Calculated properties

| Compound | Space group | Case | Method | Remark | Result |
|---|---|---|---|---|---|
| Hf3OZn | Cmcm, orthorhombic | point defect In(Zn), 1 of 6 replaced | PBEsol | - | DOS within ~0.4 eV of EF 0.577 states/eV per atom |
| GeSi5VW2 | I4mm, tetragonal | (110) slab, 4.5 Å thick film | HSE06 | - | WF 4.49 eV |
| GaO5SrTa | C2/c, monoclinic | - | PBEsol | - | strong-absorption edge at α = 10 × 10⁴ cm⁻¹ 4.385 eV; reflectivity at 589 nm 13.77 %; real refractive index (589 nm) 2.180; k at 589 nm 0.000; real refractive index (193 nm) 1.764; k at 193 nm 1.145 |
| AgRh2Zn3 | Cmmm, orthorhombic | point defect V(Zn)^0 (14-fold site), calculated in a cell of 24 atoms | PBEsol | - | DOS within ~0.4 eV of EF 0.368 states/eV per atom |
| K2O6RuSc | Fm-3m, cubic | point defect Ca(Sc), 1 of 4 replaced | HSE12s | doubtful: the cells may be in different spin or electronic states, so their differences needn't come from the stated change | DOS within ~0.4 eV of EF 0.233 states/eV per atom |
| NP-LaPdSn | - | point defect Ba(La), 1 of 8 replaced | HISS | - | DOS within ~0.4 eV of EF 0.543 states/eV per atom |
| AlGdPd | - | (10-10) thin film, with a thickness of about 12 Å | PBEsol | - | WF 2.97 eV |
| Sn4TaTi | I4/mcm, tetragonal | point defect Hf(Ti), 1 of 4 replaced | MS0 | doubtful: it includes the strain energy of another functional's geometry | substitution energy 0.11 eV |
| Ge7Si2Sn5 | R3m, rhombohedral | - | PBEsol | - | DOS within ~0.4 eV of EF 0.130 states/eV per atom |
| Ag2Si2Sr | I4/mmm, tetragonal | point defect Y(Sr), 1 of 5 replaced | PET-OMAD-S (machine-learned potential) | - | substitution energy -0.62 eV |
| GaO8RuSr4 | Cmmm, orthorhombic | point defect Sr(i)^0, calculated in a cell of 28 atoms | r2SCAN | not the ground state | maximum atomic displacement in the host lattice 0.441 Å |
| NiSe4V2 | - | (010) thin film, thickness ≈ 8 Å, Te substituted for the outermost Se | vdW-DF-cx | - | WF 4.71 eV |